With HISS, we obtain for C_i near the a-HfO$_2$/a-InGaZn$_4$O$_7$ interface (4.3 Å into the amorphous HfO2 from interface 1, bonded to 3 O at charge +4, bonded to 1 Hf + 2 O at charge +2) (remark: one site in one model; one charge is only metastable; includes a wider rearrangement of the stack; not converged with the cell's size; the same calculation in HSE06 missed its lab check) a transition level above valence band of amorphous InGaZn4O7 (+4/+3) of 4.66 eV and a transition level above valence band of amorphous InGaZn4O7 (+4/+2) of 3.77 eV.
With hybrid DFT (HSE06), we obtain for N_O near the a-Al$_2$O$_3$/a-InGaZn$_4$O$_7$ interface (a-InGaZn$_4$O$_7$ side, 1.0 Å from interface 1, local coordination 1 Al + 2 Ga + 1 Zn) (remark: one site in one model; a metastable level; a nearby site is lower; a lower state of another sort isn't counted; includes a wider rearrangement of the stack; not converged with the cell's size; an unsure charge correction; this method missed its lab check) a transition level above valence band of amorphous InGaZn4O7 (+5/+4) of 1.20 eV, a transition level below conduction band of amorphous InGaZn4O7 (+5/+4) of 1.28 eV, a transition level above valence band of amorphous Al2O3 (+5/+4) of 1.02 eV and a transition level below conduction band of amorphous Al2O3 (+5/+4) of 4.42 eV.